DFT results

With optB86b-vdW, we obtain for a neutral Mo-on-Zr antisite in ZrMoSeTe3 (P3m1) (24-atom cell, from the pure elements) (remark: doubtful: it includes the strain energy of another functional's geometry) a defect formation energy of 2.19 eV.
Calculations on a neutral Ta vacancy (site 2 of 2) in Ta3PbS6 (P63/mcm) (40-atom cell, from the pure elements) with SOGGA (remark: doubtful: it includes the strain energy of another functional's geometry) yield a defect formation energy of 5.10 eV.
With MACE-MPA-0+D3(BJ) (machine-learned potential), we obtain for the neutral Va_Sb defect in CsKAgSb (P21/m) (32-atom cell, from the pure elements) a defect formation energy of 2.42 eV.
Calculations on the neutral H_i defect in Au2Bi3 (P63/mmc) (30-atom cell, Au-rich) with GAM (remark: doubtful: it includes the strain energy of another functional's geometry) yield a defect formation energy of 1.35 eV.